Simulation summary

Ca-La-Ga compound CaLaGa2 (space group Amm2); r2SCAN; elastic constant (C44) 25.0 GPa; elastic constant (C55) 29.3 GPa; elastic constant (C66) 46.5 GPa
TiNb2Pt (space group P42/mmc); r2SCAN; elastic constant (C11) 394 GPa; elastic constant (C12) 121 GPa; elastic constant (C13) 106 GPa; elastic constant (C33) 376 GPa; elastic constant (C44) 77.0 GPa; elastic constant (C66) 83.0 GPa
Ag6Au3In2 (space group C2/m); r2SCAN; elastic constant (C46) 2.7 GPa
magnesium manganese boride (MgMn2B6) (space group Immm); r2SCAN; elastic constant (C11) 398 GPa; elastic constant (C12) 56.4 GPa; elastic constant (C13) 80.9 GPa; elastic constant (C22) 244 GPa; elastic constant (C23) 205 GPa; elastic constant (C33) 359 GPa
C14H12N2O4Pb (space group P-1); r2SCAN+rVV10; elastic constant (C11) 20.8 GPa; elastic constant (C12) 7.7 GPa; elastic constant (C13) 7.0 GPa; elastic constant (C22) 53.5 GPa; elastic constant (C23) 12.9 GPa; elastic constant (C33) 35.1 GPa
Cu2Te (space group C2/m); r2SCAN+rVV10; elastic constant (C44) 12.7 GPa; elastic constant (C55) 11.8 GPa; elastic constant (C66) 43.6 GPa; elastic constant (C15) 9.8 GPa; elastic constant (C25) -4.5 GPa; elastic constant (C35) 0.6 GPa
barium copper hafnium sulfide (Ba2Cu2HfS5) (space group C2/m); r2SCAN; elastic constant (C11) 91.2 GPa; elastic constant (C12) 40.9 GPa; elastic constant (C13) 46.9 GPa; elastic constant (C22) 131 GPa; elastic constant (C23) 25.2 GPa; elastic constant (C33) 93.8 GPa
Zr-Ni-Al compound ZrNiAl2 (space group Cmcm); r2SCAN; elastic constant (C44) 76.1 GPa; elastic constant (C55) 135 GPa; elastic constant (C66) 82.3 GPa
MgHfPt2Sb2 (space group I-42d); r2SCAN; elastic constant (C11) 185 GPa; elastic constant (C12) 94.1 GPa; elastic constant (C13) 91.6 GPa; elastic constant (C33) 186 GPa; elastic constant (C44) 66.6 GPa; elastic constant (C66) 61.7 GPa
Ca-Au-Zn-Al compound Ca2Au3Zn4Al (space group P-4m2); r2SCAN; elastic constant (C11) 82.2 GPa; elastic constant (C12) 65.1 GPa; elastic constant (C13) 75.7 GPa; elastic constant (C33) 125 GPa; elastic constant (C44) 25.1 GPa; elastic constant (C66) 24.4 GPa
scandium sulfide (Sc2S3) (space group C2/c); r2SCAN; elastic constant (C46) 7.3 GPa
La-Ni-Ga compound La3Ni2Ga3 (space group C2/m); r2SCAN; elastic constant (C44) 32.8 GPa; elastic constant (C55) 12.7 GPa; elastic constant (C66) 46.5 GPa; elastic constant (C15) 8.5 GPa; elastic constant (C25) -0.1 GPa; elastic constant (C35) -6.5 GPa
TaNbO2N2 (space group C2/m); r2SCAN; elastic constant (C46) -4.2 GPa
C8H8N2O3 (space group P-1); r2SCAN+rVV10; elastic constant (C24) 5.3 GPa; elastic constant (C25) -2.0 GPa; elastic constant (C26) -4.7 GPa; elastic constant (C34) 11.1 GPa; elastic constant (C35) 10.4 GPa; elastic constant (C36) -1.7 GPa
V6CrCo (space group Pm-3); r2SCAN; elastic constant (C11) 353 GPa; elastic constant (C12) 118 GPa; elastic constant (C44) 73.1 GPa
cesium vanadium oxide (Cs3V5O14) (space group P31m); r2SCAN; elastic constant (C11) 119 GPa; elastic constant (C12) 64.6 GPa; elastic constant (C13) 20.9 GPa; elastic constant (C33) 30.9 GPa; elastic constant (C44) 17.1 GPa; elastic constant (C15) -2.0 GPa
Ta2PdSe2S4 (space group C2/m); r2SCAN+rVV10; elastic constant (C11) 39.8 GPa; elastic constant (C12) 14.8 GPa; elastic constant (C13) 22.3 GPa; elastic constant (C22) 165 GPa; elastic constant (C23) 24.4 GPa; elastic constant (C33) 162 GPa
MgIrIn2 (space group Cmcm); r2SCAN; elastic constant (C44) 28.6 GPa; elastic constant (C55) 62.3 GPa; elastic constant (C66) 39.3 GPa
Gd4TiO4Se4 (space group C2/m); r2SCAN; elastic constant (C11) 117 GPa; elastic constant (C12) 45.9 GPa; elastic constant (C13) 52.7 GPa; elastic constant (C22) 177 GPa; elastic constant (C23) 40.0 GPa; elastic constant (C33) 143 GPa
Fe-Ni compound FeNi2 (space group C2/m); r2SCAN; elastic constant (C46) 16.3 GPa
C32H22Cd2N6O14 (space group P-1); r2SCAN+rVV10; elastic constant (C45) 0.2 GPa; elastic constant (C46) -3.6 GPa; elastic constant (C56) 2.1 GPa
Ti-Mn-In compound Ti3Mn2In (space group P4/mmm); r2SCAN; elastic constant (C11) 309 GPa; elastic constant (C12) 70.4 GPa; elastic constant (C13) 104 GPa; elastic constant (C33) 208 GPa; elastic constant (C44) 62.3 GPa; elastic constant (C66) 75.4 GPa
manganese chromium vanadium oxide (MnCrV4O12) (space group P1); r2SCAN+U; elastic constant (C11) 109 GPa; elastic constant (C12) 48.7 GPa; elastic constant (C13) 49.9 GPa; elastic constant (C22) 133 GPa; elastic constant (C23) 32.3 GPa; elastic constant (C33) 120 GPa
CaCo3(CO3)4 (space group P1); r2SCAN+U; elastic constant (C11) 224 GPa; elastic constant (C12) 89.1 GPa; elastic constant (C13) 84.9 GPa; elastic constant (C22) 201 GPa; elastic constant (C23) 88.1 GPa; elastic constant (C33) 182 GPa
BaAu2SiSe3S (space group P1); r2SCAN+rVV10; elastic constant (C11) 85.2 GPa; elastic constant (C12) 28.6 GPa; elastic constant (C13) 28.3 GPa; elastic constant (C22) 39.7 GPa; elastic constant (C23) 29.1 GPa; elastic constant (C33) 39.5 GPa
GeV4S8 (space group F-43m); r2SCAN; elastic constant (C11) 115 GPa; elastic constant (C12) 37.9 GPa; elastic constant (C44) 51.8 GPa
rubidium telluride (Rb2Te5) (space group C2/m); r2SCAN+rVV10; elastic constant (C46) -4.8 GPa
CaYB12 (space group P4/mmm); r2SCAN; elastic constant (C11) 473 GPa; elastic constant (C12) 16.4 GPa; elastic constant (C13) 15.6 GPa; elastic constant (C33) 471 GPa; elastic constant (C44) 47.2 GPa; elastic constant (C66) 45.8 GPa
strontium gold oxide (Sr5Au2O8) (space group I4/mmm); r2SCAN; elastic constant (C11) 161 GPa; elastic constant (C12) 130 GPa; elastic constant (C13) 36.2 GPa; elastic constant (C33) 196 GPa; elastic constant (C44) 28.9 GPa; elastic constant (C66) 83.6 GPa
Mg3Zn4Al2 (space group C2/m); r2SCAN; elastic constant (C46) -6.6 GPa
celsian (BaAl2Si2O8); r2SCAN; elastic constant (C46) -3.9 GPa
Pd3PtS4 (space group P42/m); r2SCAN; elastic constant (C11) 199 GPa; elastic constant (C12) 99.5 GPa; elastic constant (C13) 98.0 GPa; elastic constant (C33) 207 GPa; elastic constant (C44) 31.1 GPa; elastic constant (C66) 45.0 GPa